Simulation summary

Formula  Space group  System  Theory  Near-Fermi-level density of states (DOS, window half-width ≈ 0.4 eV) [states/eV per atom]
trigonal PdTi7Ge4  P-3m1  -  optPBE-vdW  0.790
Pd2TeSe3  Pc  -1.5% biaxial strain in the (010) plane  vdW-DF2  0.575